* F7LaSn [P2_1/c, no. 14]: DFT (r2SCAN) high-frequency relative permittivity 2.18, ionic permittivity 4.49, refractive index (RI) 1.48, linear birefringence 0.007, normal-incidence reflectivity from ε∞ 0.037, electronic dipole polarizability 9.98 Å³ per formula unit
* B2Ir2Zn [I4/mmm, no. 139]: PBEsol with spin–orbit coupling Eliashberg coupling constant λ 0.09, Σλ_ν/λ for the three lowest phonon branches (ν = 1–3) 46 %, superconducting critical temperature Tc 0.00 K, anisotropic Tc 0.00 K, phonon-enhanced Sommerfeld coefficient 1.4 mJ/(K² mol of formula units), N_↑(EF) + N_↓(EF) 0.11 per eV per atom
* O8V3Zn [Iba2, no. 45]: r2SCAN+U 1D u_rms(Zn) at 298 K 0.086 Å, 1D u_rms(V) at 298 K 0.069 Å, 1D u_rms(O) at 298 K 0.098 Å
* Ag4Hg3Se9Sn2 [P1, no. 1], n-type carriers: r2SCAN with spin–orbit coupling (remark: The undoped crystal's own electrons and holes change the coefficient by 10 μV/K or more up to 10¹⁸ per cm³ at 900 K, and the second set's often at heavier doping and lower temperature too. Those values hang on the gap, and on giving electrons and holes the same relaxation time. r2SCAN usually makes a gap too narrow. HSE06 gives these bands a gap of 0.95 eV) 300 K Seebeck coefficient when doped to 1e+18 carriers per cubic centimeter -253 μV K⁻¹, 300 K Seebeck coefficient when doped to 1e+19 carriers per cubic centimeter -96 μV K⁻¹, 300 K Seebeck coefficient when doped to 1e+20 carriers per cubic centimeter -29 μV K⁻¹
* Ruddlesden-Popper Ba4S10Zr3 [I4/mmm, no. 139]: r2SCAN+rVV10 energy above the convex hull 13 meV atom⁻¹, cohesive energy 5.57 eV atom⁻¹, density ρ 4.27 g/cm^3
* TiPt5Ga [P4/mmm]: PBEsol with spin–orbit coupling ρ (I ∥ a) at 300 K 13 uOhm cm, electrical resistivity along the c axis at 300 K 36 uOhm cm
* defect chalcopyrite Ga2Te4Zn [I-4, no. 82], at T = 300 K: r2SCAN+rVV10 phonon thermal conductivity 5.6 W/m-K, κL (isotopically pure) 5.7 W/m-K, lattice thermal conductivity of a polycrystal with 100 nm grains 3.0 W/m-K, lattice thermal diffusivity 4.2 mm²/s, constant-volume heat capacity 1.33 MJ/(m³ K), heat-capacity-weighted phonon–phonon linewidth in per cent of frequency 0.81
* Ba12FeSi3S20 [Pm], at 600 K: r2SCAN+rVV10 median heat-carrier MFP 16 nm, v_median of heat-carrying phonons 2.2 km s⁻¹, median heat-carrier lifetime 6.6 ps
* Ag3RbS2 [C2/m, no. 12]: DFT (r2SCAN) RMS atomic displacement (Rb, a axis, 298 K) 0.166 Å, rms vibrational amplitude of Rb in the b direction at 298 K 0.157 Å, √⟨u_c²⟩ of Rb at 298 K 0.161 Å, RMS atomic displacement (Ag, a axis, 298 K) 0.168 Å, rms vibrational amplitude of Ag in the b direction at 298 K 0.164 Å, √⟨u_c²⟩ of Ag at 298 K 0.174 Å
* LuO3Ti perovskite, at T = 300 K: r2SCAN+U phonon frequency below which 50% of the heat is carried 57 cm^-1, phonon frequency below which 90% of the heat is carried 305 cm^-1
* Sr2ErMoO6 [P21/c]: r2SCAN+U and HSE06 static dielectric constant κ 26.6
* CaCu2P2 [I4/mmm, no. 139], hole carriers: r2SCAN with spin–orbit coupling (remark: The undoped crystal's own electrons and holes change the coefficient by 10 μV/K or more up to 10²¹ per cm³ at 300 K, up to 10²¹ at 600 K and up to 10²¹ at 900 K, and the second set's often at heavier doping and lower temperature too. Those values, of which some even have their sign reversed, hang on the overlap, and on giving electrons and holes the same relaxation time. r2SCAN can close a real gap) 300 K Seebeck coefficient when doped to 1e+18 carriers per cubic centimeter -10 μV K⁻¹, 300 K Seebeck coefficient when doped to 1e+19 carriers per cubic centimeter -10 μV K⁻¹, 300 K Seebeck coefficient when doped to 1e+20 carriers per cubic centimeter -9 μV K⁻¹, 300 K Seebeck coefficient when doped to 1e+21 carriers per cubic centimeter 0 μV K⁻¹